{"formula": "MgCdSe2", "sg": "P-4m2", "xc": "ensemble Monte Carlo (on r2SCAN's valleys corrected by HSE06)", "percentage fall in electron velocity from its maximum on doubling the field [%]": 30, "electron v_d,max [10⁷ cm/s]": 1.76, "electric field to reach 90% of the maximum electron drift velocity [kV/cm]": 41, "μ_e along the field (Monte Carlo) [cm²/(V s)]": 460, "field E_p at the maximum of the electron velocity-field characteristic [kV/cm]": 52, "electron ⟨E⟩ at 100 kV/cm [eV]": 1.037}
{"formula": "Ag2CdSiS4", "sg": "I-42m", "xc": "ensemble Monte Carlo (on r2SCAN's valleys corrected by HSE06)", "percentage fall in electron velocity from its maximum on doubling the field [%]": 27, "electron v_d,max [10⁷ cm/s]": 1.76, "electric field to reach 90% of the maximum electron drift velocity [kV/cm]": 53, "μ_e along the field (Monte Carlo) [cm²/(V s)]": 370, "field E_p at the maximum of the electron velocity-field characteristic [kV/cm]": 69, "electron ⟨E⟩ at 100 kV/cm [eV]": 0.636}
{"formula": "CsSb2S4", "sg": "P-1", "xc": "ensemble Monte Carlo (on r2SCAN's valleys corrected by HSE06)", "percentage fall in electron velocity from its maximum on doubling the field [%]": 19, "electron v_d,max [10⁷ cm/s]": 0.83, "electric field to reach 90% of the maximum electron drift velocity [kV/cm]": 270, "μ_e along the field (Monte Carlo) [cm²/(V s)]": 38, "electron ⟨E⟩ at 20 kV/cm [eV]": 0.041, "average electron velocity over the first 50 nm at 20 kV/cm [10⁷ cm/s]": 0.07}
{"formula": "chalcopyrite ZnSiAs2", "xc": "ensemble Monte Carlo (on r2SCAN's valleys corrected by HSE06)", "percentage fall in electron velocity from its maximum on doubling the field [%]": 8, "electron v_d,max [10⁷ cm/s]": 0.78, "electric field to reach 90% of the maximum electron drift velocity [kV/cm]": 59, "μ_e along the field (Monte Carlo) [cm²/(V s)]": 260, "electron ⟨E⟩ at 100 kV/cm [eV]": 0.239, "average electron velocity over the first 50 nm at 100 kV/cm [10⁷ cm/s]": 0.91}
{"formula": "SrZnO2", "sg": "Pnma", "xc": "ensemble Monte Carlo (on r2SCAN's valleys corrected by HSE06)", "percentage fall in electron velocity from its maximum on doubling the field [%]": 28, "electron v_d,max [10⁷ cm/s]": 2.01, "electric field to reach 90% of the maximum electron drift velocity [kV/cm]": 340, "μ_e along the field (Monte Carlo) [cm²/(V s)]": 130, "field E_p at the maximum of the electron velocity-field characteristic [kV/cm]": 460, "electron ⟨E⟩ at 300 kV/cm [eV]": 0.134}
{"formula": "YAsTe", "sg": "Pnma", "xc": "ensemble Monte Carlo (on r2SCAN's valleys corrected by HSE06)", "percentage fall in electron velocity from its maximum on doubling the field [%]": 15, "electron v_d,max [10⁷ cm/s]": 0.65, "electric field to reach 90% of the maximum electron drift velocity [kV/cm]": 9.8, "μ_e along the field (Monte Carlo) [cm²/(V s)]": 800, "electron ⟨E⟩ at 100 kV/cm [eV]": 0.247, "average electron velocity over the first 50 nm at 100 kV/cm [10⁷ cm/s]": 0.62}
{"formula": "Ag2BeGeS4", "sg": "I-4", "xc": "ensemble Monte Carlo (on r2SCAN's valleys corrected by HSE06)", "percentage fall in electron velocity from its maximum on doubling the field [%]": 19, "electron v_d,max [10⁷ cm/s]": 1.34, "electric field to reach 90% of the maximum electron drift velocity [kV/cm]": 43, "μ_e along the field (Monte Carlo) [cm²/(V s)]": 480, "electron ⟨E⟩ at 20 kV/cm [eV]": 0.052, "average electron velocity over the first 50 nm at 20 kV/cm [10⁷ cm/s]": 0.64}
{"formula": "Ga2AlN3", "sg": "Imm2", "xc": "ensemble Monte Carlo (on r2SCAN's valleys corrected by HSE06)", "percentage fall in electron velocity from its maximum on doubling the field [%]": 20, "electron v_d,max [10⁷ cm/s]": 2.69, "electric field to reach 90% of the maximum electron drift velocity [kV/cm]": 140, "μ_e along the field (Monte Carlo) [cm²/(V s)]": 1500, "electron ⟨E⟩ at 300 kV/cm [eV]": 0.637, "average electron velocity over the first 50 nm at 300 kV/cm [10⁷ cm/s]": 3.13}
{"formula": "Rb2SnAs2", "sg": "Ibam", "xc": "ensemble Monte Carlo (on r2SCAN's valleys corrected by HSE06)", "percentage fall in electron velocity from its maximum on doubling the field [%]": 36, "electron v_d,max [10⁷ cm/s]": 0.55, "electric field to reach 90% of the maximum electron drift velocity [kV/cm]": 19, "μ_e along the field (Monte Carlo) [cm²/(V s)]": 300, "field E_p at the maximum of the electron velocity-field characteristic [kV/cm]": 26, "electron ⟨E⟩ at 100 kV/cm [eV]": 0.261}
{"formula": "Cu2InBSe4", "sg": "I-4", "xc": "ensemble Monte Carlo (on r2SCAN's valleys corrected by HSE06)", "percentage fall in electron velocity from its maximum on doubling the field [%]": 21, "electron v_d,max [10⁷ cm/s]": 1.59, "electric field to reach 90% of the maximum electron drift velocity [kV/cm]": 12, "μ_e along the field (Monte Carlo) [cm²/(V s)]": 1400, "field E_p at the maximum of the electron velocity-field characteristic [kV/cm]": 17, "electron ⟨E⟩ at 100 kV/cm [eV]": 0.613}
{"formula": "ZnBeO2", "sg": "I-42d", "xc": "ensemble Monte Carlo (on r2SCAN's valleys corrected by HSE06)", "percentage fall in electron velocity from its maximum on doubling the field [%]": 30, "electron v_d,max [10⁷ cm/s]": 2.47, "electric field to reach 90% of the maximum electron drift velocity [kV/cm]": 540, "μ_e along the field (Monte Carlo) [cm²/(V s)]": 230, "field E_p at the maximum of the electron velocity-field characteristic [kV/cm]": 730, "electron ⟨E⟩ at 300 kV/cm [eV]": 0.098}
{"formula": "stannite CuZn2GaSe4", "sg": "I-42m", "xc": "ensemble Monte Carlo (on r2SCAN's valleys corrected by HSE06)", "percentage fall in electron velocity from its maximum on doubling the field [%]": 29, "electron v_d,max [10⁷ cm/s]": 1.71, "electric field to reach 90% of the maximum electron drift velocity [kV/cm]": 15, "μ_e along the field (Monte Carlo) [cm²/(V s)]": 1300, "field E_p at the maximum of the electron velocity-field characteristic [kV/cm]": 19, "electron ⟨E⟩ at 100 kV/cm [eV]": 0.762}